At the RPBE at r²SCAN's lattice level, C on Al's site next to a vacancy of Al in α-Al2O3 (space group R-3c) (charge +3, C3 symmetry) (remark: the ground state's spin is unsure) shows a mean distance from C to 3 O neighbours (for the defect's C) of 1.296 Å.